At the r2SCAN+rVV10 level, initially bare TiN(100) after substitution of 8.4 N per nm², each by 3 F (0.71 nm² cell) (remark: a rebuilt layer, which a real surface needn't reach) shows a work function of 4.83 eV and a change in work function from the unmodified surface of 2.03 eV. At the rev-vdW-DF2 level, a layer of adsorbed CH3C on N-terminated ε-TaN(10-11) (1.12 nm² cell) (remark: the surface itself rearranges; lies above a mixture of thinner and denser layers in rev-vdW-DF2) shows a work function (8.0 per nm²) of 3.45 eV and a mean Bader charge per adsorbate (8.0 per nm²) of -0.44 e. According to rev-vdW-DF2, an adlayer of Cp on Al-terminated γ-TiAl(110) (1.83 nm² cell) has a work function (2.2 per nm²) of 4.26 eV, a mean Bader charge per adsorbate (2.2 per nm²) of -0.76 e, a work function (2.7 per nm²) of 4.31 eV, a mean Bader charge per adsorbate (2.7 per nm²) of -0.74 e, a work function (3.3 per nm²) of 4.29 eV and a mean Bader charge per adsorbate (3.3 per nm²) of -0.74 e. According to rev-vdW-DF2, an adlayer of dmpd on Ru(10-11) (1.59 nm² cell, dmpd: 2,4-dimethylpentadienyl) (remark: a forced packing, past saturation) has a work function (3.2 per nm²) of 3.67 eV, a mean Bader charge per adsorbate (3.2 per nm²) of -0.53 e, a work function (3.8 per nm²) of 3.50 eV and a mean Bader charge per adsorbate (3.8 per nm²) of -0.54 e.